Formula & Space group & Method & Remark & Result \\
\hline
KPbBiCl6 & P-31c & r2SCAN+rVV10 & - & band center ε_6s − E_VBM of occupied Bi states -8.82 eV; n(Bi 6p) per atom summed over filled states 1.8; n(Cl 3p) per atom summed over filled states 5.5; band center ε_3p − E_VBM of occupied Cl states -1.71 eV \\
NpCrBa2O6 & No. 225 & r2SCAN+U & - & magnitude of the Cr spin magnetic moment with spin-orbit coupling 2.45 μ_B; magnitude of the Np spin magnetic moment with spin-orbit coupling 1.65 μ_B; total m_s (with SOC) 1.12 μB per formula unit \\
AlZn2AgSr & No. 44 & r2SCAN & - & C11 96.5 GPa; C12 23.8 GPa; C13 52.3 GPa; C22 99.4 GPa; C23 50.3 GPa; C33 84.0 GPa \\
Pt2Sc2La & No. 139 & r2SCAN & - & absorption cross section per particle volume (C_abs/V) for a small sphere immersed in water, 400 to 700 nm 24 μm²/μm³; absorption cross section per particle volume (C_abs/V) for a small sphere immersed in water, 700 to 1350 nm 5.5 μm²/μm³ \\
C11H12O3 & P21 & r2SCAN+rVV10 & - & enthalpy of formation -0.2 eV/atom \\
WCl5 & No. 12 & r2SCAN+U+rVV10 & - & electron effective mass along the c axis 3.3 m0; effective electron mass along a* 13 m0; effective mass of electrons along the crystallographic b axis 14 m0 \\
BaMn2O8 & No. 70 & r2SCAN & - & slope of E_g versus pressure -32.3 meV/GPa; calculated volumetric deformation potential of the energy gap 1.25 eV; calculated dE_g^dir/d ln V 1.33 eV; logarithmic volume derivative of the magnetic moment 0.24; incompressibility K 38.7 GPa \\
ordered Hf0.5Ti0.5Ir3 & No. 123 & r2SCAN & metallic, and in good metals electrons carry most of the heat & Pugh's ratio B/G 1.77; longitudinal elastic wave velocity (v_l) 5.29 km s⁻¹; S-wave velocity V_S 3.00 km s⁻¹; mean sound speed 3.34 km s⁻¹; Debye temperature θ_D 405 K; minimum lattice thermal conductivity 1.0 W m⁻¹ K⁻¹ \\